Formula, Space group, Case, Theory, Remark, Result
ordered Ga0.5Al0.5As, Pmn21, -, MACE-MPA-0+D3(BJ) (machine-learned potential), -, ΔHf -0.4 eV/atom
GdNaInHg, P4/nmm, -, PET-OMat-S (machine-learned potential), -, Hill-averaged shear modulus GH 18.54 GPa; aggregate Young's modulus Y (VRH) 47.85 GPa; C11 66.84 GPa; C12 15.87 GPa; C13 31.41 GPa; C33 50.86 GPa
SnHfSi2O8, Cmmm, -, r2SCAN meta-GGA, -, electron effective mass m* 0.41 mₑ
AuAg2Cu2In7, P2, -3% (001) biaxial strain, r2SCAN meta-GGA, -, longest Au–X distance (X = first-shell neighbor) 3.728 Å
Mg2SnSiN4, I-4, -1% biaxial strain in the (001) plane, PET-OMAD-S (machine-learned potential), -, volume per atom 12 A^3/atom
MgZnO2, P4/mmm, "+3% biaxial strain in the (001) plane, other dimensions held", vdW-DF-cx, without LO-TO splitting, ω_max(Γ) 478 1/cm
MnZrO3, R-3, -, rigid-ion Morse (force field), -, volume per atom 13 A^3/atom
AlBNP, P3m1, -, rev-vdW-DF2, -, electronic DOS in a window of about ±0.2 eV centered on the Fermi energy 0.127 states/eV per atom
MoAg, Cmmm, -, DFT (PBEsol), -, lowest zone-center optical phonon frequency (negative if imaginary) 123.8 1/cm
TiCr3O6, R3, -, DFT (PBEsol), -, electronic DOS in a window of about ±0.2 eV centered on the Fermi energy 0.379 states/eV per atom; near-EF spin polarization -99.75 %; maximum spin magnetic moment on a single atom 2.164 μB
ScGe2SbS5, P3m1, -, DFT-LDA, -, ΔHf -0.9 eV/atom
Sc3YAlN5, R3m, -, r²SCAN+rVV10, -, hole conductivity effective mass (directional harmonic mean) 0.405 mₑ
InBP2, P-6m2, -, r²SCAN+SOC, doubtful: it includes the strain energy of another functional's geometry, ΔHf 0.9 eV/atom
LiLaIn6, P4/mmm, uniaxial strain ε = +2% along [110], DFT (PBEsol), "doubtful: the k-mesh, or the interpolation on it, may be too coarse", a 4.675 Å; lattice parameter c 8.915 Å; mass density 7.116 g/cm^3; mean nearest-neighbor separation 3.152 Å; minimum first-shell coordination distance d_min of La 3.259 Å; average Poisson strain -0.716 %
cesium tetrabromopalladate(II), P4/mmm, -, HSE06@PBE, -, calculated band gap 2.9 eV
ordered CsCl0.75Br0.25, Pmmm, -, MACE-MPA-0 (machine-learned potential), -, lowest zone-center optical phonon frequency (negative if imaginary) 20.76 1/cm
cubic perovskite strontium cobaltite, -, "(001)-plane biaxial strain: -3%, cell clamped out of plane", rSCAN, -, calculated band gap 0.0 eV
Au3Ag2Sn, C2/m, +1.2% (001) biaxial strain, MACE-MPA-0 (machine-learned potential), -, volume per atom 19 A^3/atom
ordered W0.75Mo0.25Se2, Imm2, uniaxial strain ε = -1.5% along [001], rVV10, -, hole conductivity effective mass (directional harmonic mean) 0.964 mₑ; ΔE vs. the undeformed cell 2.509 meV atom⁻¹; uniaxial stress σ (positive in tension) -2.529 GPa
Sn2Ge5Si, I-42m, -2% biaxial strain in the (001) plane, DFT (PBEsol), -, out-of-plane strain ε⊥ for the (001) orientation 1.701 %
HfSi, Fm-3m, -, DFT-LDA, without LO-TO splitting, ω_max(Γ) 361 1/cm
disodium sulfide, P63/mmc, pressure: 8 GPa, GW (G₀W₀@PBE), -, calculated band gap 4.0 eV
ScPb2TaO6, Pmm2, -, HSE06 hybrid DFT, -, calculated band gap 3.7 eV
Fe2Au3Ni3, P-4m2, -, vdW-DF-cx, -, total magnetic moment per atom 1.0 μB/atom
GaAl5P3Sb3, Cm, -2% uniaxial strain along [010], PET-OMat-S (machine-learned potential), -, volume per atom 25 A^3/atom
Fe2PtCo, I4/mmm, -, SevenNet-0 (machine-learned potential), -, C44 65.49 GPa; Poisson's ratio (Hill) 0.407
TaVNbCN2, Amm2, -, DFT-LDA, -, calculated band gap 0.0 eV
ordered In0.75Ga0.25Bi, P-43m, -, r²SCAN+rVV10, -, electronic DOS in a window of about ±0.2 eV centered on the Fermi energy 0.044 states/eV per atom
K3NbO8, I-42m, on the lattice of Rb3NbO8, DFT (PBE), -, electron effective mass m* 2.47 mₑ
Mo4SSeTe6, -, "sheet, +3% biaxial strain in its plane", DFT (PBEsol), doubtful, vacuum work function 4.9 eV
RuCo5Ni, Cm, uniaxial strain ε = -1.2% along [010], DFT (PBE), -, electronic DOS in a window of about ±0.2 eV centered on the Fermi energy 1.408 states/eV per atom; near-EF spin polarization -42.18 %; maximum spin magnetic moment on a single atom 1.797 μB; ΔE vs. the undeformed cell 1.353 meV atom⁻¹; uniaxial stress σ (positive in tension) -3.332 GPa
PdNiAg2, Pmmm, "AFM, alternating (001) planes", DFT (PBEsol), doubtful, electronic DOS in a window of about ±0.4 eV centered on the Fermi energy 0.977 states/eV per atom